DFT results

- sapphire (aluminum(III) oxide), silicon on the aluminum site neighboring silicon on the aluminum site (SiAl–SiAl), charge state -2: r2SCAN meta-GGA (remark: leaves out electrons in basins with no nucleus) avg. Bader charge (3 Al sites, 4.6 Å from defect center) 2.51 e, avg. Bader charge (2 Al sites, 5.0 Å from defect center) 2.50 e
- aluminium nitride (AlN), molybdenum on the aluminum site (MoAl), charge +3, atom: Al with 4 N at 1.86 to 2.02 Å, 3.2 Å from the defect: r2SCAN meta-GGA ground-state Bader charge of Al 2.40 e, change in Al Bader charge relative to the perfect crystal 0.00 e